Crystal & Space group & System & Theory & Result \\
\hline
Co$_{2}$Gd$_{2}$B$_{3}$C & P1 & at p = 3 GPa & DFT-PBEsol & maximum first-shell bond length around gadolinium 3.090 Å; (V − V$_{0}$)/V$_{0}$ -1.901 % \\
fergusonite gadolinium niobate & - & -1% [010] uniaxial strain & DFT-PBEsol & maximum first-shell bond length around gadolinium 2.426 Å; average Poisson strain 0.232 % \\